1. antiperovskite Mg$_{3}$NSb, at a pressure of 5 GPa: GGA-PBEsol (remark: without LO-TO splitting) highest optical phonon frequency at Γ 505 cm^-1
2. Co$_{2}$Ni$_{3}$Ag (P4/mmm), ε$_{biax}$ = -1.5% in the (001) plane: HSE atomic volume 12.6 A^3/atom
3. Cd$_{2}$Zn$_{2}$SSe$_{3}$ (R3m): GGA-PBEsol atomic volume 24.3 A^3/atom
4. Pt$_{2}$Si$_{2}$SO$_{5}$ (Cm): rVV10 electron effective mass m* 1.08 m0
5. Au$_{2}$InAlS$_{2}$Se$_{2}$ (C2): r²SCAN atomic volume 24.9 A^3/atom
6. OsOI2 (Immm): vdW-DF3-opt2 atomic volume 24.3 A^3/atom
7. ZrSi5C6 (R3), on the lattice of TiSi5C6: LAK computed E$_{gap}$ 1.66 eV
8. HfIn$_{2}$Tl (I-4m2): PET-OMat-S (machine-learned potential) enthalpy of formation 0.05 eV atom⁻¹